Simulation summary

r2SCAN+rVV10 predicts that one Zr atom on free-standing monolayer 1T-PtSe2 with one Pt vacancy (remark: not checked against measurements; may not be converged; the atom pulls one of the sheet's from its place; from below, a trap on the path costs more to leave; leaving the opening costs more) has a barrier to pass through the sheet from where it lands (from above) of 6.19 eV and a barrier to pass through the sheet from where it lands (from below) of 0.85 eV.

transition-state theory on RPBE//r2SCAN+rVV10 predicts that the reaction SbH3(g) → SbH2* + H* (dissociative adsorption; SbH2 goes to the Ga atom and H to the Sb atom) at two bonded surface atoms (bare Ga and bare Sb) on clean (110) face of GaSb (surface cell area 1.58 nm²) (remark: r2SCAN+rVV10 missed its lab check on barriers) has a log10 of the rate of crossing the barrier in s⁻¹ (from the gas at 1 Torr, per free site, 400 °C) of -3.3, a log10 of the rate of crossing the barrier in s⁻¹ (from the gas at 1 Torr, per free site, 550 °C) of -2.2 and a log10 of the rate of crossing the barrier in s⁻¹ (from the gas at 1 Torr, per free site, 700 °C) of -1.4.

r2SCAN on HSE06 geometries gives a molybdenum atom occupying a silicon lattice site (Mo_Si) in 4H-SiC (4H polytype, charge 0, spin 1, on the quasi-cubic site of Si, about C3v symmetry, nucleus: C with 3 Si at 1.86 to 1.87 Å and 1 Mo at 2.02 Å, 2.02 Å from the atom with the most spin, mean of 3 alike) a net spin on the atom (in its Voronoi cell) of 0.037 electrons.

rev-vdW-DF2 gives the reaction Ru(PhEt)(chd)(g) + 35/6 O3(g) → Ru(s) + C6H6(g) + 8 CO2(g) + 9/2 H2(g) + 3/2 H2O(g) (PhEt: ethylbenzene, chd: 1,3-cyclohexadiene) (remark: this method missed its lab check, putting depositions too far uphill) an electronic reaction energy of -42.72 eV, a reaction free energy with each gas at 1 bar (200 °C) of -48.46 eV, a reaction free energy with each gas at 1 bar (300 °C) of -49.52 eV and a reaction free energy with each gas at 1 bar (400 °C) of -50.59 eV.